Simulation summary

formula	system	functional	remark	ΔE‡ relative to the adsorbed reactants [eV]	saddle-point energy relative to the reactant asymptote [eV]	transition-state energy relative to the adsorbed products [eV]	overall energy barrier including desorption (largest rise from any state to a subsequent one) [eV]
α-cristobalite SiO2(101) with 4.9 single silanols per nm²	reaction O-H* + B(NMe2)3 → O-B(NMe2)2* + HNMe2 (first ligand exchange), 1.63 nm² cell	r²SCAN+rVV10	this method missed its lab check on barriers; a lower path may exist	0.50	-0.33	0.40	0.50